A neutral H interstitial in alpha-tin(II) oxide [P4/nmm] (under -0.75% of biaxial strain in the (001) plane, 32-atom cell, O-rich) was studied in rVV10 (remark: doubtful: it includes the strain energy of another functional's geometry), where its formation enthalpy equals 1.4 eV.
Within PBEsol, a neutral vacancy on the P sublattice in gallium monophosphide (32-atom cell, Ga-rich) is found to have a formation enthalpy of 2.8 eV.
Within r2SCAN+rVV10, a neutral vacancy on the Ni sublattice in H<sub>2</sub>NiO<sub>2</sub> [P-3m1] (under +0.75% of biaxial strain in the (0001) plane, 45-atom cell, from the pure elements) (remark: doubtful: it includes the strain energy of another functional's geometry) is found to have a formation enthalpy of 3.0 eV.
A neutral vacancy on the Te sublattice (next to 4 Zn) in CdZn<sub>5</sub>S<sub>3</sub>Te<sub>3</sub> [P3m1] (36-atom cell, from the pure elements) was studied in vdW-DF-cx (remark: doubtful: it includes the strain energy of another functional's geometry), where its formation enthalpy equals 2.0 eV.
Within LDA, a neutral vacancy on the W sublattice (next to 6 Te) in WSTe [P-6m2] (36-atom cell, from the pure elements) (remark: doubtful: it includes the strain energy of another functional's geometry) is found to have a formation enthalpy of 2.2 eV.
Within PET-OMAD-S (machine-learned potential), a neutral P vacancy in Mg4P2Se [P4/mmm] (28-atom cell, from the pure elements) is found to have a formation enthalpy of 0.6 eV.
A neutral Hf antisite on the Zr site in a sheet of ordered Hf<sub>0.5</sub>Zr<sub>0.5</sub>Se<sub>2</sub> (24-atom cell, from the pure elements) was studied in r2SCAN, where its formation enthalpy equals 0.0 eV.
A neutral Se antisite on the Mg site in MgZn<sub>2</sub>S<sub>2</sub>Se [P3m1] (under +1.5% of biaxial strain in the (0001) plane (on the ordered crystal's own axes), 24-atom cell, from the pure elements) was studied in PBE, where its formation enthalpy equals 4.5 eV.
Within PET-OMat-S (machine-learned potential), a neutral B interstitial in ordered Ta<sub>0.5</sub>Nb<sub>0.5</sub>N [P-3m1] (32-atom cell, from the pure elements) is found to have a formation enthalpy of 4.5 eV.
Within PBE, a neutral C antisite on the Si site (site 4 of 5) in SnSi<sub>5</sub>C<sub>6</sub> [P3m1] (36-atom cell, from the pure elements) is found to have a formation enthalpy of 4.0 eV.
Within r2SCAN, a neutral vacancy on the O sublattice in cubic perovskite strontium metasilicate (40-atom cell, from the pure elements) is found to have a formation enthalpy of 6.3 eV.
A neutral N interstitial in rocksalt zirconium(III) nitride (32-atom cell, Zr-rich) was studied in PBE (remark: doubtful: it includes the strain energy of another functional's geometry), where its formation enthalpy equals 7.1 eV.
Within PET-OMat-S (machine-learned potential), a neutral vacancy on the Zr sublattice in ordered Hf<sub>0.6</sub>Zr<sub>0.4</sub>N [R-3m] (30-atom cell, from the pure elements) is found to have a formation enthalpy of 2.5 eV.
Within PET-OMAD-S (machine-learned potential), a neutral O interstitial in alpha-cristobalite germanium(IV) oxide (24-atom cell, Ge-rich) is found to have a formation enthalpy of 4.1 eV.
A neutral vacancy on the Si sublattice (next to 4 C) in Si<sub>5</sub>C<sub>3</sub> [P1] (32-atom cell, C-rich) was studied in LDA (remark: doubtful: it includes the strain energy of another functional's geometry), where its formation enthalpy equals 4.8 eV.
Within SevenNet-l3i5 (machine-learned potential), a neutral Ta vacancy in TaSi3C4 [P3m1] (32-atom cell, from the pure elements) is found to have a formation enthalpy of 4.3 eV.
A neutral O interstitial in wurtzite GaN [P63mc] (36-atom cell, Ga-rich) was studied in PBE (remark: doubtful: it includes the strain energy of another functional's geometry), where its formation enthalpy equals 2.7 eV.
Within MACE-MPA-0 (machine-learned potential), a neutral Sr antisite on the Ti site in cubic strontium titanium trioxide [Pm-3m] (40-atom cell, from the pure elements) is found to have a formation enthalpy of 9.2 eV.
Within r2SCAN+rVV10, a neutral Te antisite on the Sb site in a sheet of ScSbSeTe<sub>2</sub> (35-atom cell, from the pure elements) (remark: doubtful: it includes the strain energy of another functional's geometry) is found to have a formation enthalpy of 1.3 eV.
Within MACE-MPA-0 (machine-learned potential), a neutral H interstitial in Ga<sub>3</sub>AsSb<sub>2</sub> [Cm] (30-atom cell, from the pure elements) is found to have a formation enthalpy of 0.9 eV.
A neutral S-on-Se antisite in HfZrS2Se2 [P-3m1] (24-atom cell, from the pure elements) was studied in r2SCAN+D3(BJ), where its formation enthalpy equals -0.5 eV.
A neutral vacancy on the N sublattice (site 1 of 3) in Lu<sub>3</sub>In<sub>2</sub>N<sub>5</sub> [C2/m] (30-atom cell, from the pure elements) was studied in PBEsol (remark: doubtful: it includes the strain energy of another functional's geometry), where its formation enthalpy equals 3.3 eV.
A neutral vacancy on the Se sublattice (site 3 of 3) in ordered MoSe<sub>1.5</sub>Te<sub>0.5</sub> [P3m1] (24-atom cell, from the pure elements) was studied in PET-OMat-S+D3(BJ) (machine-learned potential), where its formation enthalpy equals 3.4 eV.
Within PBEsol, a neutral N interstitial in B20 cobalt monosilicide [P2<sub>1</sub>3] (32-atom cell, Si-rich) (remark: doubtful) is found to have a formation enthalpy of 2.9 eV.